Calculated properties

Task: estimate the r²SCAN result for BaTb2O4 (C2/m, No. 12).
Answer: enthalpy of formation -3.56 eV per atom